ωB97M-V/SMD//B3LYP-D4 run on aqueous-phase Si-C oxidation of SiF3-CH2SiH3 (cluster model of either SiC or SiCO) by H2O2 with F⁻ ion, 3 extra explicit H2O, preassociated etchant at 1 mol/L, multistep oxidation (remark: this method missed its lab check) finished: electronic energy of the pre-reaction complex with respect to the separated reactants = -23.2 kJ/mol, electronic energy of intermediate 1 (adduct) referenced to the infinitely separated reactants = -72.5 kJ/mol, electronic energy of the second transition state relative to the separated reactants (Si-O forms and 2 H transfers) = -16.3 kJ/mol, electronic energy ΔE of intermediate 2 (adduct) referenced to the free reactants = -24.0 kJ/mol, electronic energy of the product complex relative to the isolated reactants = -400.4 kJ/mol
LDA run on polar orthorhombic (Pca21) ZrO2 with uncompensated vacancies on 1.56% of the O sites, (001) film at -2% biaxial strain, Zr32O63 cell, uniform polarization reversal with oxygen crossing the cation planes, through Pbcm (remark: the same calculation in r2SCAN+rVV10 missed its lab check; real films switch at far lower fields) finished: intrinsic coercive field from the maximum slope of the switching path, forward = 16.8 MV/cm, Ec,int from the path's maximum slope, backward direction = 17.0 MV/cm
rev-vdW-DF2 run on CoH(PF3)4* → CoH(PF3)3* + PF3* over CoSi(100) terminated by Co and Si, Cl precoverage 6.4 nm⁻², 1.56 nm² surface supercell (remark: this method missed its lab check on clean surfaces' barriers) finished: activation barrier relative to the adsorbed reactant = 1.34 eV, ETS − E(gas-phase reactant) = 0.84 eV
HSE06 on r²SCAN geometries run on amorphous mixed oxide of indium, gallium and zinc in the atomic proportions 2:3:1, In atom (bonded to 5 O and 1 H; to 6 O without the defect; 2.14 Å from the defect) at an O vacancy holding two H (charge 0; as two H on metals; the missing O was bonded to 2 In and 2 Ga; nearest metals Ga at 2.2 Å, In at 2.3 Å, In at 2.4 Å, Ga at 2.5 Å and In at 3.4 Å) (remark: such values missed their lab check, which had only other elements; a learned potential made the glass) finished: ¹¹⁵In nuclear quadrupole coupling constant (C_Q) = 168 MHz
ωB97M-V//r²SCAN+rVV10 run on GaF3 (01-12) facet at its site of sixfold coordination, reaction Ga* + 3 F* + 3 SiBr4(g) → Ga vacancy + GaBr3(g) + 3 SiFBr3(g) at a top Ga atom (originally bonded to 6 F), surface unit cell of 2.01 nm² (remark: r2SCAN+rVV10 missed its lab check on which materials etch) finished: overall reaction energy per removed atom = 1.19 eV
r2SCAN run on cubic AlNi in Pm-3m, no. 221, fully relaxed (110)[1-10] shear deformation (remark: past the first instability in r2SCAN) finished: ρv² of the slowest elastic wave under 49% shear strain = -13.5 GPa, ρv² of the slowest elastic wave under 52.5% shear strain = -23.0 GPa
RPBE run on a single Pt adatom at a close-packed step of Pt(100) (remark: the same calculation in r2SCAN+rVV10 missed its lab check on metal adatoms) finished: adsorption energy at the base of the step, with respect to an isolated atom (negative means binding) = -4.551 eV
RPBE run on an As dangling bond (backed by one As, one Ga and one In) near the interface of Al2O3 on As-terminated In0.5Ga0.5As(001), 1.4 Å into the In0.5Ga0.5As from interface 2, the lower As-terminated (001) face of In0.5Ga0.5As against Al2O3, total charge 0, reaction: As-H + H′2 → As-H′ + HH′ (remark: one path at one site in one model; an end point may not be fully relaxed; more than one step, with one saddle converged; not checked against measurements) finished: Ea,rev = 0.64 eV
ωB97M-V/SMD//B3LYP-D4 run on reaction in water in which peracetic acid oxidizes the Si–Si bond of Si(OH)3–SiH(SiH3)2 (a molecular model of silicon), multistep oxidation in 1 M etchant with 3 extra explicit solvent waters (remark: this method missed its lab check) finished: electronic energy of the product complex relative to the isolated reactants = -583.8 kJ/mol
PBEsol ΔSCF on r²SCAN+rVV10 geometries run on hydroxylated β-Ga2O3(010) surface with 5.8 terminal and 5.8 bridging OH groups per nm², C atom (in C5H7O2; bonded to 3 H and C; 1.5 Å above the adsorbate-free surface's top heavy atom) of reacted acetylacetone (enol) (split into C5H7O2 (on Ga) and H (on O)), θ = 0.73 nm⁻² (remark: its lab check passed, but had no case like this; other products may be lower) finished: C 1s BE (vs. E_vac of the adsorbate-free surface, one-point calibration to experiment) = 289.84 eV
r2SCAN run on N vacancy decorated with 2 H atoms in the interfacial region of Si3N4 on Si(001), z = 0.3 Å into amorphous Si3N4, with z = 0 at interface 1 (remark: one site in one model; the carrier is trapped on other atoms nearby; the defect moves or rebonds away from this site; the passivant doesn't stay bonded at the defect; a nearby site is lower; a lower state of another sort isn't counted; includes a wider rearrangement of the stack; not checked against measurements) finished: binding energy of 2 H relative to free atoms (positive = bound), in charge state 0 before and after = 6.55 eV
ωB97X-D3(BJ) run on product complex of the gas-phase abstraction Ru(EtCp)2 + F → Ru(cyclo[C(CH2CH2)CHCHCHCH])(EtCp) + HF, multiplicity = 2 finished: molar entropy at 298 K and 1 bar referenced to the isolated reactants = -100.1 J/(mol K), sum of Hirshfeld charges on the atoms of the first reactant = 0.24 e, sum of atomic spin populations over the first reactant = 1.00
r2SCAN run on amorphous mixed oxide of indium, gallium and zinc in the atomic proportions 5:1:6, Zn atom (bonded to 4 O; to 5 O without the defect; 2.62 Å from the defect) at interstitial H (charge -1; as H on metal; nearest metals Zn at 1.6 Å, In at 2.0 Å, Zn at 2.4 Å, Zn at 2.6 Å and Zn at 3.2 Å) (remark: such values missed their lab check; a learned potential made the glass; usually not the lowest form at this charge; includes a lasting rearrangement of the glass) finished: QCC C_Q for Zn-67 = 14.7 MHz, electric field gradient asymmetry parameter = 0.71
ωB97M-V//ωB97X-D3(BJ) run on gaseous TeCl(NHtBu), name: (tert-butylamido)chlorotellurium finished: proportion of Te 5p character in the extra electron's orbital in the optimised anion structure = 66 %, proportion of N 2p character in the extra electron's orbital in the optimised anion structure = 17 %, proportion of Cl 3p character in the extra electron's orbital in the optimised anion structure = 12 %, rms radius of the anion orbital holding the extra electron after geometry relaxation = 2.0 Å
HSE06 run on Zn on Si's site near the interface of pseudomorphic Si0.75Ge0.25 on Si(001), 2.0 Å deep on the Si side of interface 1, 4 Si bonds at the site (remark: one site in one model; this method missed its lab check) finished: isotropic hyperfine coupling constant A_iso of the 29Si nucleus with the most spin density, charge state -1 = -129.9 MHz
PBEsol run on NH2/NH-terminated β-Si3N4(0001) (6.0 NH2 nm⁻², 6.0 NH nm⁻²), band of the C-N stretch of N bonded to C and Mo (mixed with the Mo-N stretch of N bonded to C and Mo; the higher in wavenumber of 2 such; one mode per cell) at the reacting site after the step N-H* + Mo(NtBu)2(NMe2)2 → N-Mo(NtBu)2(NMe2)* + HNMe2, 1.5 nm² supercell (remark: not checked against measurements; the product may have lower forms; rough, from few k-points) finished: IR intensity per cell summed over both in-plane directions = 180 km/mol
DD-PBE0 on HSE06 geometries run on 4H-SiC in P63mc, F on C's site next to P on C's site, 4H polytype, charge +1, spin 1/2, on the quasi-cubic site of C and the quasi-cubic site of C, about C1 symmetry, nucleus: Si with 3 C at 1.86 to 1.88 Å, with the most spin (remark: the isotropic part lacks core polarization) finished: isotropic ²⁹Si hyperfine parameter A_iso = -357 MHz, axial component b of the ²⁹Si hyperfine tensor (A∥ = a + 2b) = -53.0 MHz
r2SCAN run on cubic Ge in Fd-3m, no. 227, cleavage along a (100) plane doped with Si at Ge sites, Si in the uncleaved crystal, Si areal density 1.55 nm⁻², i.e. 1 per 4 primitive 2D cells, uncharged cell, interlayer spacing 1.42 Å at the cut finished: Bader charge on Si = 0.32 e, minimum Si-Ge distance = 2.418 Å, expansion perpendicular to the sheet = -0.08 Å
r²SCAN+rVV10 run on NO on the (0001) surface of θ-TaN with a full NH layer in the positions of the next N, non-dissociative adsorption, θ = 1.12 nm⁻² (remark: not checked against measurements; an idealized termination; a bond of the surface opens) finished: Ead (negative values indicate attraction to the surface) = -0.62 eV
HSE06 on r²SCAN geometries run on amorphous Ga-Zn oxide (Ga:Zn = 1:5), O atom (bonded to 1 Ga and 2 Zn; 3.54 Å from the defect) at an O vacancy (charge 0; the missing O was bonded to 4 Zn; nearest metals Zn at 1.6 Å, Zn at 1.7 Å, Zn at 1.9 Å, Zn at 2.4 Å and Zn at 3.1 Å) (remark: such values missed their lab check; a learned potential made the glass) finished: ¹⁷O quadrupole coupling C_Q (eQV_zz/h) = 4.75 MHz
HSE06 ΔSCF on r²SCAN+rVV10 geometries run on bare (-111) surface of monoclinic ZrO2, Zr atom (bonded to 3 N, H and 5 C, and to O of the surface) of intact adsorbed ZrCp(NMe2)3, θ = 0.75 nm⁻² (remark: not checked against measurements; less sure for a transition metal in a compound) finished: ΔBE Zr 3d5/2 vs. isolated ZrCp(NMe2)3 molecule (Zr bonded to 3 N and 5 C) = 1.45 eV
HSE06 ΔSCF on r²SCAN+rVV10 geometries run on hydroxylated MgO(111) substrate with 13.1 × 10¹⁴ bridging OH groups/cm², W atom (bonded to 6 F, and to O of the surface) of intact adsorbed WF6, θ = 1.09 nm⁻² (remark: its lab check passed, but had no case like this; its calibration, in a metal, may not carry over; at best metastable, as a reacted form is lower; a bond of the surface opens; less sure, as electrons probably drifted into a level that the hole pulls down; functionals disagree widely; less sure for a transition metal in a compound) finished: W 4f7/2 BE (vs. E_vac of the adsorbate-free surface, one-point calibration to experiment) = 39.99 eV
HSE06 run on cubic Y2O3 in Ia-3, no. 206, bismuth dopant on an yttrium site (BiY), charge -1, spin 1/2, on the Y site with 6 O at a mean 2.28 Å, about C3 symmetry, nucleus: O with 4 Y at 2.25 to 2.31 Å, 3.96 Å from the atom with the most spin, mean of 3 alike (remark: this charge is never the stable one) finished: oxygen-17 hyperfine interaction tensor eigenvalue closest to zero = -6.64 MHz, ¹⁷O principal hyperfine coupling constant (middle by magnitude) = -6.76 MHz, ¹⁷O principal hyperfine coupling constant (largest in magnitude) = -12.7 MHz, core contribution to the ¹⁷O Fermi contact term = 1.40 MHz
r²SCAN+rVV10 run on LaAlO3 in non-crystalline form, reaction Al-O + H2 → Al-H + H-O of one molecule with one Al-O bond, product end of the path, representative 1.81 Å Al–O bond, Al with 5 O, departing O with 2 Al and 1 La at 114° and 125° to the bond (remark: a learned potential made the glass; other bonds change too; the attacked bond doesn't fully break) finished: q_Bader(attacked Al) = 2.50 e, atoms-in-molecules (AIM) net charge of the leaving oxygen = -1.55 e, Bader charge q of the attacking H from the incoming molecule = -0.69 e, q_Bader(transferred H) = 0.63 e
HSE06 on r²SCAN geometries run on amorphous mixed oxide of indium, gallium and zinc in the atomic proportions 4:1:1, O atom (bonded to 3 In at 2.07 to 2.13 Å), pristine, quenched model 6 (remark: such values missed their lab check; a learned potential made the glass) finished: ¹⁷O quadrupole coupling C_Q (eQV_zz/h) = 5.21 MHz
rev-vdW-DF2 run on H-terminated Si(111) (one H per surface Si atom), ordered monolayer of the alkene C13H24 (Si-H* + R-CH=CH2 → Si-CH2CH2R*, R = undec-10-enyl), packing density 3.13 molecules/nm², 2 per supercell (remark: this kind of calculation missed its lab check; such tilts were far too large) finished: mean chain tilt from the substrate normal = 56.5 deg
RPBE//rev-vdW-DF2 run on Al(EtCp)I2 adsorbed on Al-terminated Ni2Al3(10-11) (remark: the same calculation in rev-vdW-DF2 missed its lab check; an adsorbate's ring lies on the surface, and has nearly left its metal; some starts fell apart, so it may be short-lived) finished: adsorption energy, with more negative values meaning stronger binding = -1.22 eV, formation energy ΔEf with respect to solid aluminum and gaseous CH4, HI and H2 = 4.87 eV
r²SCAN + one-dimensional multiphonon theory with HSE06 coupling run on quartz (SiO2) in P3221, no. 154, zirconium–vacancy defect pair (ZrSi–VO), M_tot = 1 μ_B at q = +1, M_tot = 0 μ_B at q = 0 (remark: one charge is never the lowest (negative U); such values missed their lab check badly, and real capture can be far faster) finished: hole capture cross-section σp at room temperature via direct multiphonon emission, defect charge q = 0 before capture = 8.8e-17 cm²
PBE0-D3(BJ)/SMD//B3LYP-D4 run on the aqueous cleavage of the Sn-O bond of Sn(CH3)2(OH)-OSn(OH)2CH3 (a cluster model of a tin-oxo resist) by water, 3 further explicit waters, in pure water, hydrolysis (remark: this method missed its lab check; the change with temperature is unreliable; rough, as its top isn't a saddle; the metal has fewer neighbors than in many solids, so may react far more easily than its film; the metal may hold too few waters; ωB97M-V's barriers on metals are below measured ones; forms with a further bridge, which can be much lower, were left out) finished: log10 of the per-bond transition state theory rate in s⁻¹ at 80 °C in pure H2O = 8.6, log10 of the per-bond transition state theory rate in s⁻¹ at 160 °C in pure H2O = 7.8
r²SCAN with HSE06 band edges run on cubic ordered Mg0.25Zn0.75Se in P-43m, no. 215, zirconium dopant on a zinc site (ZrZn), alloy with an ordered atomic arrangement finished: highest thermodynamically stable charge state = 2 e, lowest stable charge state = 0.00 e
HSE06 (partly with r²SCAN force constants) + T-matrix and Boltzmann transport run on cubic BAs, molybdenum dopant on a boron site (MoB), uncharged, spin moment 1 μB per defect, 1e20 defects per cm³ (remark: the same calculation in r2SCAN missed its lab check; leaves out scattering by the defect's spin or reorientation; rough, as its electronic state depends on the k-points) finished: mode-averaged phonon scattering rate at 1.5 THz due solely to defect-induced mass disorder = 0.33 ns⁻¹, mode-averaged phonon scattering rate at 2 THz due solely to defect-induced mass disorder = 1.3 ns⁻¹, mode-averaged phonon scattering rate at 3 THz due solely to defect-induced mass disorder = 14 ns⁻¹, mode-averaged phonon scattering rate at 4 THz due solely to defect-induced mass disorder = 93 ns⁻¹, mode-averaged phonon scattering rate at 6 THz due solely to defect-induced mass disorder = 32 ns⁻¹, mode-averaged phonon scattering rate at 8 THz due solely to defect-induced mass disorder = 30 ns⁻¹
binary-encounter-Bethe (BEB) theory on G0W0 levels//ωB97X-D3(BJ) run on gaseous B(CH2SiMe3)Cl2, name: dichloro(trimethylsilylmethyl)borane (remark: not checked against measurements) finished: electron energy at which the ionization cross section peaks = 69 eV